DFT results

compound & case & theory & remark & enthalpy of the singlet transition state relative to the separated reactants at 298 K [kJ mol⁻¹] \\
\hline
vapor-phase protonolysis of Al(N(CH3)2)3 with CH3SH, yielding Al(N(CH3)2)2(CH3S) + HN(CH3)2 & - & PBE0-D3(BJ)//ωB97X-D3(BJ) & the same calculation in ωB97M-V missed its lab check on activation energies; the saddle lies below the separated products & -32.1 \\
the gas-phase protolysis Rh(EtCp)(CO)2 + CH3CH2OH → Rh(CH3CH2O)(CO)2 + EtCpH & EtCpH: 1-ethylcyclopentadiene & PW6B95-D3(BJ)//ωB97X-D3(BJ) & the same calculation in ωB97M-V missed its lab check on activation energies; the saddle lies below the separated products & 103.7 \\